DFT results

Compound	System	Functional	Remark	Result
hole-induced peroxide defect in amorphous Ga₂O₃ (self-trapped holes, net charge +2)	on atoms at most a few Å from an O site at the VB maximum, starting Ga–O bond distances 1.81/1.90/1.94 Å	DD-PBE0	a learned potential made the glass; not checked against measurements, and a related check on crystals missed; a single hole may be bound too weakly; one site in one model; includes a lasting rearrangement of the glass	effective electron–electron correlation energy U -0.22 eV
self-trapped-hole peroxide state (q = +2) in amorphous InGaZnO₄ quenched at 270 K/ps	on atoms within a few Å of an O site at the top of the valence band, originally bonded to Zn at 1.95 Å, In at 2.10 Å, Ga at 2.12 Å, Ga at 2.13 Å	HSE06 (relaxed in HSE06)	a learned potential made the glass; not checked against measurements, and a related check on crystals missed; one site in one model; includes a lasting rearrangement of the glass; the glass itself moved as HSE06 relaxed it	effective electron–electron correlation energy U 0.05 eV
H interstitial near the amorphous Al₂O₃/amorphous InGaZn₄O₇ interface	d = 1.2 Å from interface 1 into a-InGaZn₄O₇, bonding: 1 O (q = +1), 1 In (q = -1)	HSE	one site in one model; its depth differs with its charge; this method missed its lab check	U_eff = E(q+1) + E(q−1) − 2E(q) at q = 0 -3.43 eV
O-vacancy defect near the interface between Al₂O₃ and GaN(0001)	interface 2, GaN (0001̄) (N face)/amorphous Al₂O₃, d = 2.9 Å into the Al₂O₃, site bonded to 3 Al atoms	r²SCAN	one site in one model; includes a wider rearrangement of the stack; a lower structure may be missing; the same calculation in HSE06 missed its lab check	U_eff = E(q+1) + E(q−1) − 2E(q) at q = +1 -0.46 eV
O vacancy defect near the interface of an amorphous Al₂O₃ film with a β-Ga₂O₃(2̄01) substrate	distance to interface 2 = 2.6 Å, in a-Al₂O₃, Al coordination number 3	HISS	one site in one model; includes a wider rearrangement of the stack; not converged with the cell's size; a lower structure may be missing; the same calculation in HSE06 missed its lab check	U_eff = E(q+1) + E(q−1) − 2E(q) at q = +1 -1.04 eV
an O vacancy near the interface of SiO2 on Si(110)	3.5 Å into the amorphous SiO2 from interface 1, at a site bonded to 2 Si	HSE	one site in one model; not converged with the cell's size; this method missed its lab check	U_eff = E(q+1) + E(q−1) − 2E(q) at q = +1 -1.13 eV
H at an interstitial site near the interface between (11̄00)-oriented 4H-SiC and its SiO₂ overlayer	0.1 Å into the 4H-SiC from interface 1, bonded to 1 O at charge +1, bonded to 1 O at charge -1	TASK	one site in one model; the H stays a proton, with its electrons on the stack's own atoms; its depth differs with its charge; the same calculation in HSE06 missed its lab check	U_eff = E(q+1) + E(q−1) − 2E(q) at q = 0 0.57 eV
nitrogen-on-oxygen substitutional defect in amorphous indium-gallium-zinc oxide (In:Ga:Zn molar ratio of 5:1:6)	O site originally coordinated by two Zn at 2.02 and 2.03 Å and two In at 2.17 and 2.19 Å	HISS	a learned potential made the glass; not checked against measurements, and a related check on crystals missed; a single hole may be bound too weakly; one site in one model	effective electron–electron correlation energy U 0.12 eV
H interstitial near the amorphous Al₂O₃/amorphous In₃GaZn₂O₈ interface	z = 0.5 Å into a-Al₂O₃ (z = 0 at interface 2), nearest bonded atoms 1 O at q = +1, 1 In and 1 Zn at q = -1	HISS	one site in one model; its depth differs with its charge; the same calculation in HSE06 missed its lab check	U_eff = E(q+1) + E(q−1) − 2E(q) at q = 0 -4.96 eV
O at an interstitial site in amorphous In-Ga oxide (In:Ga = 1:5 at. ratio)	O_a–O_b peroxo species when q = 0, r(O_a–Ga) = 1.97, 2.01 Å, r(O_b–Ga) = 1.95 Å, r(O_b–In) = 2.23 Å	HSE06 (relaxed in HSE06)	a learned potential made the glass; not checked against measurements, and a related check on crystals missed; one site in one model	effective electron–electron correlation energy U -1.08 eV
V_N near the interfaces of Si₃N₄ on polar-terminated GaN	depth 1.4 Å in GaN, interface 1 = Ga-polar (0001) GaN meeting Si₃N₄, 4 Ga nearest neighbours	HSE	one site in one model; this method missed its lab check	U_eff = E(q+1) + E(q−1) − 2E(q) at q = +2 -0.17 eV; U_eff = E(q+1) + E(q−1) − 2E(q) at q = +1 2.66 eV; U_eff = E(q+1) + E(q−1) − 2E(q) at q = 0 0.18 eV
dangling bond of N3≡Ga• type near the SiO₂ interface with both polar faces of Al₀.₂₅Ga₀.₇₅N	site in Al₀.₂₅Ga₀.₇₅N, distance to interface 1 = 0.6 Å, Al₀.₂₅Ga₀.₇₅N(0001) metal face next to SiO₂	r²SCAN	one site in one model; the same calculation in HSE06 failed its lab check on Si and SiC	U_eff = E(q+1) + E(q−1) − 2E(q) at q = 0 0.75 eV
interstitial O in amorphous In-Ga-Zn oxide (In:Ga:Zn = 1:4:1)	at a site where it rests at charge 0 as a peroxide ion, with O bonded to In at 2.19 Å, In at 2.19 Å, and O bonded to Ga at 1.87 Å, In at 2.27 Å	r²SCAN	a learned potential made the glass; not checked against measurements, and a related check on crystals missed; a single hole may be bound too weakly; one site in one model; includes a lasting rearrangement of the glass; a lower form of another sort isn't counted	effective electron–electron correlation energy U -0.56 eV
defect of charge +2 consisting of holes self-trapped as a peroxide in an amorphous oxide of indium, gallium and zinc in the atomic ratio 2:1:2	on atoms within a few Å of an O site at the top of the valence band, originally bonded to Zn at 1.91 Å, Zn at 1.95 Å, In at 2.04 Å, Zn at 2.22 Å	HSE	a learned potential made the glass; not checked against measurements, and a related check on crystals missed; a single hole may be bound too weakly; one site in one model	effective electron–electron correlation energy U -0.38 eV
nitrogen-on-oxygen substitutional defect in amorphous indium-gallium-zinc oxide (In:Ga:Zn molar ratio of 5:1:3)	fourfold O site in the pristine host, with Zn at 2.10 Å and In at 2.10, 2.12 and 2.33 Å	r²SCAN	a learned potential made the glass; not checked against measurements, and a related check on crystals missed; a single hole may be bound too weakly; one site in one model	effective electron–electron correlation energy U 0.31 eV
interstitial O in amorphous In-Ga oxide (In:Ga = 2:1)	at a site where it rests at charge 0 as a peroxide ion, with O bonded to In at 2.26 Å, In at 2.35 Å, and O bonded to Ga at 1.93 Å, In at 2.21 Å, In at 2.40 Å	HISS	a learned potential made the glass; not checked against measurements, and a related check on crystals missed; a single hole may be bound too weakly; one site in one model; includes a lasting rearrangement of the glass	effective electron–electron correlation energy U -0.25 eV
oxygen interstitial defect in amorphous In-Ga-Zn oxide of metal composition In:Ga:Zn = 1:2:1	O_a–O_b peroxo species when q = 0, r(O_a–Ga) = 1.91, 2.11 Å, r(O_b–Ga) = 1.95 Å, r(O_b–Zn) = 2.03 Å	HSE	a learned potential made the glass; not checked against measurements, and a related check on crystals missed; a single hole may be bound too weakly; one site in one model; includes a lasting rearrangement of the glass	effective electron–electron correlation energy U -1.10 eV
N-for-O substitution in amorphous Ga-Zn oxide with 5 Ga to every 1 Zn	at the oxygen site whose three bonds to gallium measured 1.82, 1.84 and 1.95 Å before defect formation	HSE	a learned potential made the glass; not checked against measurements, and a related check on crystals missed; a single hole may be bound too weakly; one site in one model; may include the glass's own relaxation; includes a lasting rearrangement of the glass	effective electron–electron correlation energy U -0.83 eV
N-for-O substitution in amorphous In-Zn oxide with 5 In to every 1 Zn	O site with Zn–O = 1.93 Å and In–O = 2.10, 2.14 Å before defect formation	DD-PBE0	a learned potential made the glass; not checked against measurements, and a related check on crystals missed; a single hole may be bound too weakly; one site in one model	effective electron–electron correlation energy U -0.21 eV
interstitial O in amorphous Ga-Zn oxide (Ga:Zn = 2:1)	at a site where it rests at charge 0 as a peroxide ion, with O bonded to Zn at 1.94 Å, Ga at 2.20 Å, and O bonded to Ga at 1.90 Å, Zn at 2.00 Å	HSE06 (relaxed in HSE06)	a learned potential made the glass; not checked against measurements, and a related check on crystals missed; one site in one model	effective electron–electron correlation energy U -0.88 eV
oxygen interstitial defect in amorphous In-Ga-Zn oxide of metal composition In:Ga:Zn = 2:1:3	at a site where it rests at charge 0 as a peroxide ion, with O bonded to Zn at 1.95 Å, Zn at 2.13 Å, In at 2.24 Å, and O bonded to Zn at 2.02 Å, Ga at 2.16 Å, Zn at 2.47 Å	HSE	a learned potential made the glass; not checked against measurements, and a related check on crystals missed; a single hole may be bound too weakly; one site in one model; includes a lasting rearrangement of the glass; a lower form of another sort isn't counted	effective electron–electron correlation energy U -1.31 eV
interstitial H near the interface of HfO2 on Si(001)	0.9 Å into the Si from interface 1, the upper (001) face of Si against HfO2, bonded to 1 O at charge +1, bonded to 1 Si at charge -1	HSE	one site in one model; its depth differs with its charge; this method missed its lab check	U_eff = E(q+1) + E(q−1) − 2E(q) at q = 0 -1.81 eV
H interstitial near the m-HfO₂(001)/a-SiO₂ interface	0.6 Å into the monoclinic HfO2 from interface 2, bonded to 1 O at charge +2, bonded to 1 Hf + 1 Si at charge -1	r²SCAN	one site in one model; a lower state of another sort isn't counted; the H stays a proton, with its electrons on the stack's own atoms; its depth differs with its charge; the same calculation in HSE06 missed its lab check	U_eff = E(q+1) + E(q−1) − 2E(q) at q = +1 5.17 eV; U_eff = E(q+1) + E(q−1) − 2E(q) at q = 0 -1.76 eV
oxygen interstitial defect in amorphous In-Ga-Zn oxide of metal composition In:Ga:Zn = 4:1:1	at a site where it rests at charge 0 as a peroxide ion, with O bonded to Ga at 1.94 Å, Zn at 2.11 Å, In at 2.47 Å, and O bonded to In at 2.25 Å, In at 2.29 Å	HSE06 (relaxed in HSE06)	a learned potential made the glass; not checked against measurements, and a related check on crystals missed; one site in one model	effective electron–electron correlation energy U 0.17 eV
nitrogen-on-oxygen substitutional defect in amorphous indium-gallium-zinc oxide (In:Ga:Zn molar ratio of 2:1:1)	fourfold oxygen site, bonds of 1.86 and 1.88 Å to Ga, 2.10 Å to Zn and 2.14 Å to In before defect formation	HISS	a learned potential made the glass; not checked against measurements, and a related check on crystals missed; a single hole may be bound too weakly; one site in one model	effective electron–electron correlation energy U -1.19 eV
Ag interstitial near the amorphous HfO₂/amorphous In₃GaZn₂O₈ interface	0.5 Å into the amorphous In3GaZn2O8 from interface 2, bonded to 4 O at charge +3, bonded to 3 O + 1 Zn at charge +1	HISS	one site in one model; includes a wider rearrangement of the stack; the same calculation in HSE06 missed its lab check	U_eff = E(q+1) + E(q−1) − 2E(q) at q = +2 0.25 eV
(O₂)_i in amorphous In–Ga–Zn–O (In:Ga:Zn = 3:1:1)	site by a void, relaxed structure for q = 0: triplet O₂, r(O–In) = 2.61 Å at one end, no O–metal bond at the other	HISS	a learned potential made the glass; not checked against measurements, and a related check on crystals missed; one site in one model	effective electron–electron correlation energy U 0.62 eV
N-for-O substitution in amorphous In-Ga oxide with 3 In to every 1 Ga	averaged over sites	HISS	a learned potential made the glass; not checked against measurements, and a related check on crystals missed; a single hole may be bound too weakly	effective electron–electron correlation energy U -0.13 eV
a Ge vacancy near the interface of SiO2 on Si0.75Ge0.25(001) strained to Si	2.1 Å into the Si0.75Ge0.25 from interface 1, at a site bonded to 1 Ge + 3 Si	HSE	one site in one model; the defect moves or rebonds away from this site; includes a wider rearrangement of the stack; a lower state of another sort isn't counted; this method missed its lab check	U_eff = E(q+1) + E(q−1) − 2E(q) at q = 0 1.04 eV; U_eff = E(q+1) + E(q−1) − 2E(q) at q = -1 -0.06 eV
H interstitial close to the Si(001)/Si₄O₅N₂ interface	0.9 Å into Si from interface 2, 1 N bond(s) at q = +1, 1 Si bond(s) at q = -1	TASK	one site in one model; its depth differs with its charge; the same calculation in HSE06 missed its lab check	U_eff = E(q+1) + E(q−1) − 2E(q) at q = 0 -0.25 eV
defect of charge +2 consisting of holes self-trapped as a peroxide in an amorphous oxide of indium, gallium and zinc in the atomic ratio 1:3:6	within a few Å of an O site at the valence band maximum, originally coordinated to four Zn atoms at 1.96, 1.96, 2.02 and 2.04 Å	HISS	a learned potential made the glass; not checked against measurements, and a related check on crystals missed; a single hole may be bound too weakly; one site in one model; a lower form of another sort isn't counted	effective electron–electron correlation energy U -1.02 eV
V_N near the interfaces of Si₃N₄ on polar-terminated Al₀.₂₅Ga₀.₇₅N	interface 2, Al₀.₂₅Ga₀.₇₅N (0001̄) (N face)/amorphous Si₃N₄, d = 4.0 Å into the Si₃N₄, site bonded to 3 Si atoms	HSE	one site in one model; the defect moves or rebonds away from this site; this method missed its lab check	U_eff = E(q+1) + E(q−1) − 2E(q) at q = 0 -1.06 eV